{"formula": "monoclinic HfO2", "sg": "P21/c, #14", "case": "calcium replacing hafnium complexed with copper at an interstitial site, most stable geometry for each charge state", "xc": "HSE06", "remark": "not checked against measurements", "minimum eigenvalue of the elastic dipole tensor P(q = +1), electron chemical potential at the VBM (positive for a defect that expands the host) [eV]": 9.6, "intermediate principal double-force moment of the defect (elastic dipole, positive = expansive), charge +1, Fermi level at the top of the valence band [eV]": 14.6, "maximum principal elastic dipole, charge +1, E_F − E_VBM = 0 (positive for expansion) [eV]": 20.9}
{"formula": "alpha-Al2O3", "case": "magnesium replacing aluminum complexed with magnesium replacing aluminum, most stable geometry for each charge state", "xc": "HSEsol", "remark": "the spin is unsure; the supercell may bias an open shell's anisotropy; not checked against measurements", "minimum eigenvalue of the elastic dipole tensor P(q = +1), electron chemical potential at the VBM (positive for a defect that expands the host) [eV]": 12.3, "intermediate principal double-force moment of the defect (elastic dipole, positive = expansive), charge +1, Fermi level at the top of the valence band [eV]": 18.6, "maximum principal elastic dipole, charge +1, E_F − E_VBM = 0 (positive for expansion) [eV]": 24.1}